Calculated properties

[DFT (r2SCAN)] MgZrN2 in P3m1: total magnetic moment per atom = 0.0 μB per atom
[HSE06+D3] NbBiO3Cl2 in #12: total magnetic moment per atom = 0.0 μB per atom
[DFT-PBEsol] Zn2Ir in #63: total magnetic moment per atom = 0.0 μB per atom
[HSE06+D3] Al2CO in #115: total magnetic moment per atom = 0.0 μB per atom